First-principles data

Formula	Case	Method	Greatest distance moved by a host atom under the combined influence of the cell's H atoms [Å]	Total host strain energy E_strain from all H atoms in the cell [eV]
interstitial H in the Mo(111) subsurface	9.7 H/nm² adlayer (5 per cell), weakest-bound atom placed in its most stable position at most 2.15 Å beneath the surface, all others adsorbed	rev-vdW-DF2	0.21	0.48